Calculated properties

SiC (F-43m), in hydrostatic tension | r2SCAN meta-GGA | distance between the Si-C neighbours that the load stretches most (at 10% mean linear strain) 2.074 Å | distance between the Si-C neighbours that the load stretches most (at 12% mean linear strain) 2.112 Å | distance between the Si-C neighbours that the load stretches most (at 14% mean linear strain) 2.150 Å | distance between the Si-C neighbours that the load stretches most (at 16% mean linear strain) 2.187 Å | distance between the Si-C neighbours that the load stretches most (at 18% mean linear strain) 2.225 Å | distance between the Si-C neighbours that the load stretches most (at 20% mean linear strain) 2.263 Å